PBEsol gives a (100) film of TaGeSb (about 7 Å thick (on the ordered crystal's own axes)) a work function of 4.46 eV.
r2SCAN predicts that the Sc$_{\mathrm{W}}$ defect (site 3 of 3) in W$_{3}$MoS$_{2}$Te$_{6}$ (space group Pmm2, orthorhombic) (1 in 6) has a theoretical gap between filled and empty levels of 0.000 eV.
LDA gives Ra$_{2}$AsI(11$\bar{2}$0) surface (space group R$\bar{3}$m, rhombohedral) (9.8 Å film) a theoretical band gap of 0.71 eV.
PBEsol predicts that the Al$_{\mathrm{Zn}}$ defect in YZnGa (space group P6$_{3}$mc, hexagonal) (1 in 8) has a density of states within about 0.4 eV of the Fermi level of 0.323 states/eV per atom.
PBEsol gives the S$_{\mathrm{Te}}^{0}$ defect (site 3 of 5) in MgCd$_{5}$STe$_{5}$ (space group P3m1, trigonal) (36-atom cell) a theoretical widest gap near the Fermi level of 0.572 eV and a theoretical gap between filled and empty levels of 0.572 eV.
HSE06+D3(BJ) gives a sheet of VSe2 (space group Cmce) (1 layer) a theoretical band gap of 0.87 eV.
MACE-MPA-0 (machine-learned potential) gives the W$_{\mathrm{Ag}}$ defect in chalcopyrite AgGaTe$_{2}$ (1 in 8) a substitution energy of 3.82 eV.
HSE06 gives Ag3MnP2O8 (space group P-1) a lattice constant a of 4.793 Å, a lattice constant b of 5.243 Å and a lattice constant c of 7.647 Å.
PBEsol gives the As$_{\mathrm{P}}$ defect in LiEuPSe$_{4}$ (space group Ama2, orthorhombic) (16.7% As) (remark: doubtful: the run may have ended in a false, metastable or unconverged electronic or spin state) a mean distance from the doped site to its 4 nearest neighbours of 2.406 Å.
PBEsol+DMFT gives Co$_{5}$Pt$_{3}$Pd$_{2}$ (space group P4/mmm, tetragonal) a largest lasting moment of a d shell in the paramagnet of 1.797 μB and a largest instantaneous moment of a d shell of 1.937 μB.
WC predicts that LaYGeSe(11$\bar{2}$0) surface (space group R3m, rhombohedral) (8.4 Å film) (remark: doubtful: it includes the strain energy of another functional's geometry) has a surface energy of 1.16 J/m2.
r²SCAN+rVV10+SOC predicts that an atomically thin sheet of Bi$_{2}$SbGaTe$_{6}$ (space group Pm, monoclinic) (2 layers) (remark: doubtful: the gap is so narrow that the bands may be crossed or inverted) has a theoretical band gap of 0.10 eV.
r2SCAN gives the Ga$_{\mathrm{W}}^{0}$ defect in InGaWO$_{6}$ (space group P$\bar{4}$2$_{1}$m, tetragonal) (36-atom cell) a mean outward shift of the defect site's first shell of neighbours of 0.046 Å and a largest shift of a host atom of 0.113 Å.
r2SCAN gives Cs$_{4}$RhO$_{4}$ (space group C2/m, monoclinic) (remark: doubtful) a hole mass (harmonic mean over directions) of 2.731 m_e.
r²SCAN+D3(BJ)-ATM gives the Cu$_{\mathrm{Zn}}$ defect in Zn$_{2}$SiO$_{5}$ (space group Cm, monoclinic) (1 in 8) a substitution energy of 2.42 eV.
optB88-vdW gives Br substituting for Se (site 2 of 4) in HfSnS2Se2 (space group P3m1) (1 in 16) a theoretical gap between filled and empty levels of 0.000 eV.
r²SCAN+rVV10 predicts that the (110) surface of Ti2CoPd (space group P4/mmm) (4.0 Å film) (remark: doubtful) has a theoretical band gap of 0.00 eV.
r2SCAN gives RuPdNi$_{2}$B$_{2}$ (space group Fmm2, orthorhombic) a lattice constant a of 4.492 Å, a lattice constant b of 7.341 Å, a lattice constant c of 7.354 Å, a density of 9.490 g/cm³, a mean distance to the nearest neighbour of 2.202 Å and a mean distance from Ru to its 15 nearest neighbours of 2.586 Å.
r²SCAN+SOC gives CrPd$_{4}$ (space group I4/m, tetragonal) (remark: not the ground state) a density of states within about 0.2 eV of the Fermi level of 1.185 states/eV per atom, a largest spin moment on one atom of 3.507 μB and a largest orbital moment on one atom, in size of 0.030 μB.
r2SCAN predicts that the La$_{\mathrm{Sr}}$ defect (13-fold site) in ordered Ba$_{0.5}$Sr$_{1.5}$Zn (space group P4mm, tetragonal) (1 in 12) has a density of states within about 0.4 eV of the Fermi level of 0.858 states/eV per atom.
PBEsol predicts that Y6FeSn2 (space group P-62m) has a volume of 26.3 Å³/atom.
SevenNet-0 (machine-learned potential) gives the (11-20) surface of Mn4NiAuN2 (space group P-6m2) (5.6 Å film) a surface energy of 1.01 J/m2.
r2SCAN predicts that Si substituting for C (next to 6 Cr) in TaCrGaC (space group P-3m1) (1 in 8) (remark: doubtful: the cells may be in different spin or electronic states, so their differences needn't come from the stated change) has a density of states within about 0.4 eV of the Fermi level of 0.479 states/eV per atom.
HSE06 predicts that a neutral Li interstitial in LaOH (space group F-43m) (24-atom cell) has a theoretical widest gap near the Fermi level of 3.675 eV, a theoretical gap between filled and empty levels of 0.000 eV and a largest spin moment on one atom of 0.200 μB.